Computed values

Crystal; Case; Method; Remark; Result
Sn(OH)–OSnOH + H3O⁺(aq) (Sn–O acid hydrolysis, SnO cluster model); 3 additional explicit water molecules, 1 M etchant, hydrolysis; ωB97M-V/C-PCM//B3LYP-D4; "this method missed its lab check; no saddle was found, so a constrained structure stands in for it; includes the metal's uptake of water; the metal may hold too few waters; forms with a further bridge, which can be much lower, were left out"; Gibbs energy of the transition state relative to the separated reactants (Sn-O forms and Sn-O breaks, 25 °C) -85.2 kJ/mol
the aqueous cleavage of the Nb-O bond of NbO(OH)2-ONbO(OH)2 (a cluster model of Nb2O5) by OH⁻; 3 further explicit waters, etchant at 1 mol/L, hydrolysis; r2SCAN-D4/SMD//B3LYP-D4; "this method missed its lab check; in ωB97M-V/SMD it lies below a neighboring minimum, so is no barrier from that side; includes the metal's uptake of water; the metal may hold too few waters; forms with a further bridge, which can be much lower, were left out"; Gibbs energy of the activated complex for niobium–oxygen bond rupture minus that of the isolated reactants at 25 °C -53.6 kJ/mol
aqueous oxidation of the Si-H bond of Si-H on the dimer of a nine-atom cage cut from Si(100) and capped with H (a cluster model of silicon) by peracetic acid; one-step oxidation, [etchant] = 1 M, 3 extra explicit H2O; PBE0-D3(BJ)/SMD//B3LYP-D4; this method missed its lab check; relative Gibbs energy of the TS referenced to separated reactants (Si-O forms, H-O forms, Si-H breaks, O-O breaks, H transfers, 25 °C) 116.4 kJ/mol
H2O2/HCl oxidation of the Si-H bond in the SiGe cluster model SiH2(GeH3)-H, in water; one-step oxidation by 1 molar preassociated etchant with 3 added explicit waters; ωB97M-V/SMD//B3LYP-D4; "this method missed its lab check; probably too high, as this functional overestimates saddles with a long O-O bond"; relative Gibbs energy of the TS referenced to separated reactants (Si-O forms, H-O forms, Si-H breaks, O-O breaks, H transfers, 25 °C) 143.4 kJ/mol
WO2(OH)–OWO2OH + H3O⁺(aq) (W–O acid hydrolysis, WO3 cluster model); 4 additional explicit water molecules, 1 M etchant, hydrolysis; LC-ωPBE-D3(BJ)/SMD//B3LYP-D4; "this method missed its lab check; the vibrations don't confirm a saddle; includes the metal's uptake of water; the metal may hold too few waters; forms with a further bridge, which can be much lower, were left out"; Gibbs energy of the activated complex for tungsten–oxygen bond rupture minus that of the isolated reactants at 25 °C 6.9 kJ/mol
the aqueous cleavage of the W-O bond of WO2(OH)-OWO2OH (a cluster model of WO3) by OH⁻; 3 further explicit waters, etchant at 1 mol/L, hydrolysis; LC-ωPBE-D3(BJ)/SMD//B3LYP-D4; "this method missed its lab check; the vibrations don't confirm a saddle; includes the metal's uptake of water; the metal may hold too few waters; forms with a further bridge, which can be much lower, were left out"; Gibbs energy of the activated complex for tungsten–oxygen bond rupture minus that of the isolated reactants at 25 °C -78.0 kJ/mol